DFT results

We ran HSE06 on CuGeSr(11-20) (P-6m2) (8.3-Å-thick slab) (remark: doubtful: it includes the strain energy of another functional's geometry) and found that its surface energy γ is 0.93 J m-2.
When SSc<sub>2</sub>Si(11-20) (R-3m) (7.4-Å-thick slab) is calculated with r2SCAN+rVV10, the surface energy γ is 1.56 J m-2.
When the (001) surface of FePdNi3 (P-1) (10.7 Å film) is calculated with HSE12s (remark: doubtful: it includes the strain energy of another functional's geometry), the surface energy γ is 1.39 J m-2.
When Ni<sub>3</sub>V(10-10) (P6<sub>3</sub>/mmc) (8.5-Å-thick slab) is calculated with MACE-MPA-0 (machine-learned potential), the surface energy γ is 2.59 J m-2.